First-principles data

| Compound | Case | Functional | Remark | ¹¹B isotropic HFCC [MHz] | Dipolar hyperfine coupling T of ¹¹B (A∥ = a_iso + 2T) [MHz] |
|---|---|---|---|---|---|
| c-boron nitride | Co on the B site, charge -1, spin 3/2, about Td symmetry, nucleus: B with 4 N at 1.50 to 1.58 Å, 2.59 Å from the atom with the most spin, mean of 12 alike | HSE06 hybrid DFT | in a test radical the isotropic part was over 25% off the all-electron value | 0.33 | 1.23 |